DFT results

## molybdenum (Im-3m, no. 229), under a constant hydrostatic pressure of 4 GPa, in tension along [111], other stresses relaxed, stress and strain counted from the hydrostatic state
r2SCAN results
effective elastic modulus of the slowest sound wave at tensile strain ε = 22.5%: 33.9 GPa

## single Y atom on freestanding 1H-MoSe2 monolayer with an Se divacancy formed by removing the top and bottom Se atoms of one column
r2SCAN+rVV10 results
remark: not checked against measurements; leaving the opening costs more
activation energy for penetration of the sheet from the site where it lands: 2.58 eV

## SiH3N(CH3)2* on tetragonal MoSi2(110) (Mo/Si termination)
detailed balance with unit sticking on optB88-vdW//rev-vdW-DF2 results
remark: the same calculation in rev-vdW-DF2 missed its lab check on binding energies; some starts fell apart, so it may be short-lived
log10(k_des/s⁻¹) at 200 °C: 0.4
log10(k_des/s⁻¹) at 300 °C: 3.5
log10(k_des/s⁻¹) at 400 °C: 5.6

## NaCl-type MgO with 4 Be substituted for Mg per 16 formula units, one quasi-random cell, (001) film at -2% biaxial strain, space group P1, pseudocubic axes a ≤ b
LDA results
remark: the same calculation in PBEsol on the r2SCAN+rVV10 structure missed its lab check
ε_∞ along a: 3.13
ε_∞ along b: 3.14
cc component of the high-frequency dielectric tensor ε_∞: 3.16

## single Ir adatom on TiN(111) with 1 ML of O occupying the sites of the next N layer
rev-vdW-DF2 results
remark: the same calculation in r2SCAN+rVV10 missed its lab check on metal adatoms; the adatom is metastable, as it's lower once it enters or rearranges the surface; an idealized termination
adsorption energy relative to the free atom (negative = bound): -3.134 eV

## hydroxylated monoclinic HfO2 (-111) facet with 2.3 terminal OH and 2.3 μ-OH groups per nm², N atom (in C6H18N3Zr; bonded to 2 C and Zr, and to Hf of the surface; one of 2 alike) of the adsorbed product of the step O-H* + Zr(NMe2)4 → O-Zr(NMe2)3* + HNMe2, coverage 0.76 per nm²
r2SCAN ΔSCF on r2SCAN+rVV10 geometries results
remark: its lab check passed, but had no case like this; the product may have lower forms
binding energy E_b of the nitrogen 1s level with respect to the vacuum level of the surface without adsorbates (calibrated to one measured line): 403.03 eV

## C36 Cr2Ti (P6_3/mmc, no. 194), r2SCAN structure
LAK results
ballistic-limit conductance per cross-sectional area, current crossing the (0001) plane: 0.413 ×10¹⁵ S/m²
ballistic-limit conductance per cross-sectional area, current crossing the (10-10) plane: 0.456 ×10¹⁵ S/m²
ballistic-limit conductance per cross-sectional area, current crossing the (11-20) plane: 0.457 ×10¹⁵ S/m²
ballistic-limit conductance per cross-sectional area, current crossing the (10-11) plane: 0.460 ×10¹⁵ S/m²

## gallium(III) arsenide, point defect Ru_Ga, net spin 0 μB at charge +1 and 1 μB at charge 0
r2SCAN results
remark: such values missed their lab check
PL FWHM (0 K, electron capture, initial charge +1): 0.11 eV
photoluminescence linewidth at 0 K for recombination of a valence-band hole with the defect in charge state 0: 0.11 eV

## reaction 3 Al(CH3CH(CH2)CH3)3(g) + 4 Ti(CH3)Cl3(g) → Al3Ti(s) + 3 TiCl4(g) + 5/2 CH3CH(CH3)CH3(g) + 13/2 CH3C(CH2)CH3(g) + 4 CH4(g)
optB88-vdW//rev-vdW-DF2 results
remark: this method missed its lab check, putting depositions too far uphill
ΔE_elec of reaction: -0.85 eV
reaction free energy at 200 °C with each gas at 1 bar: -6.86 eV
reaction free energy at 300 °C with each gas at 1 bar: -8.04 eV
reaction free energy at 400 °C with each gas at 1 bar: -9.19 eV

## Ni2CaP2 (I4/mmm, no. 139), r2SCAN structure
LAK + Boltzmann transport with a constant mean free path results
remark: the same calculation in r2SCAN missed its lab check
apparent Hall density at T = 295 K based on the magnitude of the average R_H: 23.9 ×10²² cm⁻³
ratio of Hall mobility to mean free path (in nm) at 295 K: 0.212 cm2/V·s

## vacancy-compensated Mn-doped Pca2₁ Hf0.5Zr0.5O2, Mn on 6.25% of cation sites and vacancies on 3.12% of O sites, stress-free, one quasi-random Hf15Zr15Mn2O62 cell, uniform polarization reversal with the polar and spacer layers swapping roles
LDA results
remark: the same calculation in r2SCAN+rVV10 missed its lab check; real films switch at far lower fields
ideal coercive field from the steepest point of the switching energy profile, forward: 9.2 MV/cm
homogeneous-switching coercive field from the path's steepest slope, backward: 5.5 MV/cm

## elementary step BCl2* + * → BCl* + Cl* on Ru(0001)
rev-vdW-DF2 results
remark: this method missed its lab check
activation energy from the adsorbed reactant: 0.03 eV